- Pb2 Se3 Sn4 Te3 (P2/m), at 2 GPa: HSE06 computed band gap 0.00 eV
- Ge4 Ni3 Y2 Zn1 (P-4m2), at 8 GPa: HSE06 computed band gap 0.00 eV
- C16H10O4S10 (P-1): LDA computed band gap 0.53 eV
- B4 Cr2 In1 V1 (Pmmm): HSE06 computed band gap 0.00 eV
- Rh1 Y3 Zn2 (P4/mmm): HSE06 computed band gap 0.00 eV
- S8 Sn2 Ti1 V1 (P-3m1): HSE06+D3(BJ) (remark: doubtful) computed band gap 0.34 eV
- CaAgAs2 (P4/nmm): PBEsol computed band gap 0.00 eV
- Co3 Ni2 (P4/mmm), +2.25% biaxial strain in the (110) plane, other dimensions held: HSE06 computed band gap 0.00 eV
- Ir4 Mn1 Mo3 (Cmmm), on the lattice of V3MnIr4: optPBE-vdW computed band gap 0.00 eV
- In4 O11 Ta2 (P-1), on the lattice of Bi4Ta2O11: HSE06 computed band gap 2.91 eV
- Au2 Sc3 Zr1 (P4/mmm): HSE06 computed band gap 0.00 eV
- Ca8Co (Fm-3m), +1.5% uniaxial strain along [110]: HSE06 computed band gap 0.00 eV
- Al2 Ca2 In1 S8 V1 (P-42m): HSE06 computed band gap 2.57 eV
- Al5 Ir1 Ti2 (C2/m): v2-sregTM computed band gap 0.00 eV
- Hf3 Pt1 S4 Te4 (P2/m), +2% biaxial strain in the (100) plane: rev-vdW-DF2 computed band gap 0.00 eV
- In3 Ta2 (P4/m): PBEsol+SOC computed band gap 0.00 eV
- Ba1 In1 Sr1 Zn6 (P3m1): r²SCAN+SOC computed band gap 0.00 eV
- Hf3VS2Se6 (P3m1): SOGGA11 computed band gap 0.00 eV
- C₁₆H₁₁N₃ (P-1): PBE0 computed band gap 3.30 eV
- C2CdN2Se2 (P21/c): HSE06+D3(BJ) computed band gap 3.65 eV
- Pb5CdSe3Te3 (P3m1): B3LYP computed band gap 1.41 eV
- Sn2H2Cl4 (P21/c), -1% biaxial strain in the (001) plane: vdW-DF3-opt1 computed band gap 3.13 eV
- Rb4IrS4 (C2/m): TASK (remark: not the ground state) computed band gap 0.38 eV
- Hf4ZrTiN4O6 (Cm), at 4 GPa: HSE06 computed band gap 3.46 eV
- Cu1 O7 Sc1 V2 (C2): PBEsol (remark: doubtful: it relaxed to a cell whose proportions differ from the given one's by over 8%) computed band gap 0.67 eV
- Al2 Ge2 O7 (C2/m), at 9 GPa: HSE06 computed band gap 6.16 eV
- Cu1 Pt7 (Fm-3m): PBEsol computed band gap 0.00 eV
- AlGaPSb (Pm): PBE0 computed band gap 1.29 eV
- Ag4 Cd1 Hg1 S4 Se4 Sn2 (P1), at 3 GPa: HSE12s computed band gap 1.05 eV
- Ag2 Cd1 Se2 Si1 Te2 (Fmm2), -1% biaxial strain in the (001) plane: HSE06 computed band gap 0.89 eV
- CN2OSe2 (P212121), at 2 GPa: SCAN computed band gap 0.86 eV
- C₁₀H₂₄P₂O₄ (C2/m), at 2 GPa: CAM-B3LYP computed band gap 8.15 eV